{"formula": "Co3Pt2PdNi6", "sg": "Pmm2", "xc": "DFT-r2SCAN", "remark": "doubtful: it includes the strain energy of another functional's geometry", "energy of formation [eV/atom]": 0.0}
{"formula": "Mg2Ir3Ga", "sg": "R-3m", "xc": "DFT-PBEsol", "bulk modulus [GPa]": 178}
{"formula": "CO2", "sg": "Pbcn", "case": "at 3 GPa", "xc": "DD-r²SCANH", "theoretical smallest direct gap [eV]": 11.69}
{"formula": "Hf3CdC", "sg": "Cmcm", "xc": "DFT-PBEsol", "lowest optical phonon at the zone centre (negative if imaginary) [cm⁻¹]": 79.18}
{"formula": "MnCo3", "sg": "P6_3/mmc", "case": "on the lattice of WCo3", "xc": "DFT-HSE06", "theoretical band gap [eV]": 0.0}
{"formula": "Sn8Si7C", "sg": "R3m", "case": "at 2 GPa", "xc": "SCAN", "theoretical band gap [eV]": 0.0}
{"formula": "Co5Si3", "sg": "Cmmm", "xc": "SevenNet-l3i5 (machine-learned potential)", "bulk modulus [GPa]": 219}
{"formula": "Zn2Pb2As3P", "sg": "C2", "xc": "DFT-r2SCAN", "mean distance from the Pb site to its 4 nearest neighbours [Å]": 2.696}
{"formula": "WMo3CrC5", "sg": "Amm2", "xc": "PET-OMat-S (machine-learned potential)", "energy of formation [eV/atom]": -0.1}
{"formula": "TiMoNiAl5", "sg": "Pmm2", "xc": "DFT-PBEsol", "reflectance at 589 nm [%]": 47.52, "refractive index at 589 nm": 3.355, "extinction coefficient at 589 nm": 2.570, "refractive index at 193 nm": 1.409, "extinction coefficient at 193 nm": 3.054}
{"formula": "ordered MgS0.5Te0.5", "sg": "Pmc2_1", "xc": "DFT-HSE06", "theoretical smallest direct gap [eV]": 3.082}
{"formula": "IrNiGe2Si2", "sg": "R-3m", "xc": "DFT-r2SCAN", "density of states within about 0.2 eV of the Fermi level [states/eV per atom]": 0.275}
{"formula": "Ca5MgTe5S", "sg": "Cm", "xc": "DFT-r2SCAN", "volume [Å³/atom]": 30}
{"formula": "Zr2IrSi2", "sg": "Immm", "xc": "RPA@r²SCAN", "energy of formation [eV/atom]": -1.0}
{"formula": "Zr5C4O", "sg": "R-3m", "xc": "DFT-PBEsol", "lowest optical phonon at the zone centre (negative if imaginary) [cm⁻¹]": 89.96}
{"formula": "Pb2CdO2I2", "sg": "C2/m", "xc": "DSH", "theoretical band gap [eV]": 3.5}
{"formula": "La2Fe2O3S2", "sg": "I4/mmm", "case": "+2.4% uniaxial strain along [110]", "xc": "DFT-PBEsol", "remark": "doubtful: two programs disagree under PBEsol", "density of states within about 0.2 eV of the Fermi level [states/eV per atom]": 0.477, "spin polarisation near the Fermi level [%]": -46.37, "uniaxial stress, positive in tension [GPa]": 3.769}
{"formula": "TlLi2BiCl6", "sg": "R-3", "case": "at 0.5 GPa", "xc": "DFT-HSE06", "theoretical band gap [eV]": 4.2}
{"formula": "HfRuGe", "sg": "Pnma", "case": "+0.5% biaxial strain in the (100) plane", "xc": "DFT-HSE06", "density of states within about 0.4 eV of the Fermi level [states/eV per atom]": 0.176}
{"formula": "Y2CoCuO6", "sg": "R-3", "xc": "DFT-PBEsol", "remark": "doubtful", "volume [Å³/atom]": 10}
{"formula": "NbHf2SiC4", "sg": "P3m1", "xc": "DFT-r2SCAN", "density of states within about 0.2 eV of the Fermi level [states/eV per atom]": 0.408}
{"formula": "WSI4", "sg": "P-1", "xc": "DFT (LDA)", "mean electron mass [m_e]": 1.69}
{"formula": "NaZn2AlSe4", "sg": "Ama2", "xc": "r²SCANh", "remark": "doubtful: it includes the strain energy of another functional's geometry", "energy relative to the I-42m order [meV/atom]": 59.85}
{"formula": "ScIn3S6", "sg": "R-3", "case": "+1% biaxial strain in the (10-10) plane, other dimensions held", "xc": "DFT-r2SCAN", "mean electron mass [m_e]": 0.18}